DFT results

[r2SCAN with HSE06 band edges] copper(II) sulfide/gallium antimonide (001) metal-semiconductor junction (remark: this method failed its lab check): electron Schottky barrier = 0.57 eV, hole Schottky barrier = -0.03 eV
[r2SCAN with HSE06 band edges] osmium/silicon(111) metal-semiconductor junction: electron Schottky barrier = 0.56 eV, hole Schottky barrier = 0.56 eV; vs measured: Os on Si: Schottky barrier for electrons 0.7 eV (300 K, n-type, highest reported value)
[HSE06] C49-TiSi2(010)/Si0.5Ge0.5(001) interface with interstitial oxygen, impurity sheet density 1.62×10¹⁴ cm⁻² (remark: another sort of site lies lower; an idealized interface; the same calculation in r2SCAN failed its lab check): Schottky barrier height for electrons, φ_Bn = 0.55 eV, Schottky barrier height for holes = 0.38 eV
[r2SCAN with HSE06 band edges] NiGa/AlGaAs2(110) metal-semiconductor junction (remark: this method failed a lab check: a barrier's change between two contacts on one III–V crystal; this method failed a lab check: a barrier's change between two nitrides or other such compounds on Si or Ge): electron Schottky barrier = 0.91 eV, hole Schottky barrier = 0.83 eV
[r2SCAN with HSE06 band edges] TaSi2 on Si(001), with segregated C (remark: this method failed its lab check): electron Schottky barrier = 0.65 eV, hole Schottky barrier = 0.47 eV
[r2SCAN with HSE06 band edges] niobium trialuminide/AlGaAs2(001) metal-semiconductor junction (remark: this method failed its lab check): electron Schottky barrier = 0.66 eV, hole Schottky barrier = 1.08 eV
[r2SCAN with HSE06 band edges] Au2Bi/silicon(001) metal-semiconductor junction (remark: this method failed its lab check): electron Schottky barrier = 0.67 eV, hole Schottky barrier = 0.45 eV
[r2SCAN+rVV10 with HSE06 band edges] P63/mmc Ti2AlC(0001) on Pm-3m LaAlO3(110) (remark: this method failed a lab check: a barrier's change between two metals on one substrate): electron Schottky barrier = 0.50 eV, hole Schottky barrier = 4.37 eV
[r2SCAN+rVV10 with HSE06 band edges] niobium diselenide (0001) (P6_3/mmc)/thallium(III) fluoride (010) (Pnma) (remark: this method failed a lab check: a barrier's change between two metals on one substrate): electron Schottky barrier = -0.27 eV, hole Schottky barrier = 3.51 eV
[r2SCAN+rVV10 with HSE06 band edges] I4/m Ti4O5(101) on I41/amd TiO2(101) (remark: this method failed a lab check: a barrier's change between two metals on one substrate): electron Schottky barrier = 0.07 eV, hole Schottky barrier = 3.52 eV
[r2SCAN with HSE06 band edges] PtSb/indium phosphide (110) metal-semiconductor junction (remark: this method failed its lab check): electron Schottky barrier = 0.41 eV, hole Schottky barrier = 0.92 eV
[r2SCAN+rVV10 with HSE06 band edges] TiW(110) (Fd-3m) [bcc (110)]/HgCdO2(100) (C2/m) (remark: this method failed a lab check: a barrier's change between two metals on one substrate): electron Schottky barrier = -0.04 eV, hole Schottky barrier = 1.89 eV
[r2SCAN+rVV10 with HSE06 band edges] CaAg(001) (Cmcm)/gallium selenide (0001) (P-6m2) (remark: this method failed a lab check: a barrier's change between two metals on one substrate): electron Schottky barrier = 0.22 eV, hole Schottky barrier = 1.56 eV
[r2SCAN+rVV10 with HSE06 band edges] rhodium(001)/zinc gallate (001): electron Schottky barrier = 1.49 eV
[r2SCAN+rVV10 with HSE06 band edges] lanthanum bismuthide (100) (Fm-3m)/scandium nitride (100) (Fm-3m) (remark: this method failed a lab check: a barrier's change between two metals on one substrate): electron Schottky barrier = 0.11 eV, hole Schottky barrier = 0.82 eV
[r2SCAN with HSE06 band edges] CoGa on Ge(111) (remark: this method failed its lab check): electron Schottky barrier = 0.55 eV, hole Schottky barrier = 0.10 eV
[r2SCAN+rVV10 with HSE06 band edges] molybdenum monocarbide (11-20) (P-6m2)/calcium metaniobate (100) (Pbcn) (remark: this method failed a lab check: a barrier's change between two metals on one substrate): electron Schottky barrier = 1.22 eV, hole Schottky barrier = 4.06 eV
[r2SCAN with HSE06 band edges] Rh2Si on ZnS(110) (remark: this method failed a lab check: a barrier's change between two contacts on one III–V crystal; this method failed a lab check: a barrier's change between two nitrides or other such compounds on Si or Ge): electron Schottky barrier = 1.35 eV, hole Schottky barrier = 2.00 eV
[r2SCAN+rVV10 with HSE06 band edges] Immm V3B4(001) on R3m KBrO3(11-20) (remark: this method failed a lab check: a barrier's change between two metals on one substrate): electron Schottky barrier = 1.61 eV, hole Schottky barrier = 3.17 eV
[r2SCAN+rVV10 with HSE06 band edges] yttrium disilicide (103) (I4_1/amd)/AlGaN2(100) (Pmc2_1) [wurtzite (11-20)] (remark: this method failed a lab check: a barrier's change between two metals on one substrate): electron Schottky barrier = 1.54 eV, hole Schottky barrier = 2.85 eV
[r2SCAN+rVV10 with HSE06 band edges] gold(111)/lead fluoride (110): electron Schottky barrier = 3.24 eV
[r2SCAN with HSE06 band edges] V3Ir/AlGaN2(000-1) metal-semiconductor junction (remark: this method failed its lab check): electron Schottky barrier = 2.00 eV, hole Schottky barrier = 2.18 eV
[r2SCAN with HSE06 band edges] Lu5Si3/silicon(001) metal-semiconductor junction, with interfacial As (remark: this method failed its lab check): electron Schottky barrier = 0.24 eV, hole Schottky barrier = 0.88 eV
[r2SCAN with HSE06 band edges] PtPb4/4H-SiC(000-1) metal-semiconductor junction (remark: this method failed its lab check): electron Schottky barrier = 1.47 eV, hole Schottky barrier = 1.67 eV